Simulation summary

clean Al(111), ordered monolayer of the carboxylic acid C5H10O2 (R-COOH → RCOO* + ½ H2, R = butyl), 3.63 molecules per nm², 1 per cell / BEEF-vdW on rev-vdW-DF2 geometries (remark: not checked against measurements) / bare-substrate work function 4.29 eV